Computed values

Compound, Case, Functional, Remark, Shift of the vacuum level by the adsorbate (relative to the adsorbate-free surface) [eV]
"GaAs(110), with one OH on each top Ga and one H on each top As", "adsorbed product of the step O-H* + Si2Cl6 → O-Si(SiCl3)Cl2* + HCl (SiCl3 = trichlorosilyl), coverage 0.74 per nm²", r²SCAN on r²SCAN+rVV10 geometries, "the surface is metastable, as it has a lower form; the product may have lower forms", 0.14